[CCSD(T)//ωB97X-D3(BJ)] dissociative ionization of gaseous Ni(CO)3(OH2) by electron impact to give Ni(CO)2(OH2) + CO⁺ + 2 e⁻ (remark: not checked against measurements; some of this molecule's thresholds have a large triples correction): thermochemical threshold at 0 K = 15.13 eV
[HISS] As vacancy close to the GaAs(110)/HfO2 interface, 0.9 Å into the GaAs from interface 1, the upper (110) face of GaAs against HfO2, at a site bonded to 3 Ga + 1 Hf, Fermi level at the VBM of GaAs, against grey As (remark: one site in one model; the defect moves or rebonds away from this site; includes a wider rearrangement of the stack; not converged with the cell's size; not checked against measurements): defect formation energy in charge state -2 = 4.60 eV, defect formation energy in charge state -3 = 5.74 eV